At the PBE+D3(BJ) level, a nanosheet of 1T-platinum diselenide (4L) (remark: doubtful) shows a density of states within about 0.2 eV of the Fermi energy of 0.189 states/eV per atom. According to PBE, Co2NiGe (Fm-3m) has a density of states within about 0.2 eV of the Fermi energy of 1.078 states/eV per atom, an average v_F of 2.591 10⁵ m/s, a spin polarization near the Fermi level of -57.48 % and a maximum site-projected spin moment of 1.173 Bohr magnetons.